Simulation summary

B2 N1 P1 (R3m); MS2; hole mass (harmonic mean over directions): 0.330 m_e
Cu2 Pt1 (C2/m), +3% (001) biaxial strain, out-of-plane dimension fixed; PET-MAD-S 1.6 (machine-learned potential); energy relative to the unstrained cell: 25.58 meV/atom; mean in-plane stress, positive in tension: 9.753 GPa
Hf1 Nb1 S1 Se1 Te2, two-dimensional crystal, +2.4% in-plane uniaxial strain perpendicular to the shortest lattice vector; PBEsol; transverse strain in the plane: -0.707 %
C1 N2 Nb1 Ta2 (P3m1); PBE; calculated band gap: 0.00 eV
Al5 As1 N2 P2 (I4̄m2); MACE-MPA-0 (machine-learned potential) (remark: doubtful: it relaxed to a cell whose proportions differ from the given one's by over 8%); volume: 16.2 Å³/atom
Nb1 O8 Ti3 (Immm); PET-OMat-S (machine-learned potential); bulk modulus: 208 GPa
Mo1 S1 Se1 (P3m1), (0001) plane strained biaxially by +1.5%; GFN1-xTB (tight binding) (remark: doubtful: it relaxed to a cell whose proportions differ from the given one's by over 8%); volume: 19.5 Å³/atom
PdNiGe2 (P21/m), +2% biaxial strain in the (001) plane; PBEsol; volume: 14.7 Å³/atom